First-principles data

t-ZrO2(100) surface, 10.8 Å thick by DFT-PBE (remark: doubtful: it includes the strain energy of another functional's geometry) → E_surf 1.0 J m-2 [expt.: ZrO2 (tetragonal, P42/nmc): mean surface energy = 0.9 J/m² (nanostructure, surface enthalpy, nanocrystalline samples, area from XRD crystallite size, oxide melt solution calorimetry)]
ordered Sb2Se1.5Te1.5(010) surface in C2/m, no. 12, 6.2 Å thick by DFT-PBEsol (remark: doubtful: the cell's symmetry or starting geometry may have kept it from a lower structure) → E_surf 0.5 J m-2